Calculated properties

Formula	Case	Functional	Remark	Mean ICOHP of the intact back bonds to Ir, O before the modification (surface Ir bonded to 1 F of the added atoms) [eV]	Mean ICOHP of the intact back bonds to Ir, O after the modification (surface Ir bonded to 1 F of the added atoms) [eV]
Ir(111) precovered with 0.25 ML O at fcc hollow sites in a (2×2) arrangement, plus 11.8 adsorbed F per nm²	1.02 nm² cell	r2SCAN+rVV10	a rebuilt layer, which a real surface needn't reach; from a provisional projection; r2SCAN+rVV10's magnetism here may be an artefact	-1.44	-1.47